Simulation summary

HSE06 at r2SCAN's lattice run on CuAu-I ordered GaInAs2, (Si_In + H_i) complex, alternating In and Ga (001) layers (actual alloy largely disordered), q = 0, point group Cs finished: bond length H-Si (at the defect, 64-site cell, one k-point) = 1.522 Å
RPBE at r2SCAN's lattice run on cubic boron arsenide (F-43m), (Si_B + H_i) complex, 0 charge state, C_3v configuration finished: bond length H-Si (at the defect, 64-site cell, one k-point) = 1.544 Å